Simulation summary

Calculations on a freestanding sheet of Ca1 I6 Sr2 (C2/m, No. 12) (1-layer-thick film) with HSE06+D3 yield a calculated band gap of 5.23 eV.

With DFT (PBEsol), we obtain for Mo2 Nb3 W1 (Cm, No. 8) a volume of 16.4 Å³/atom.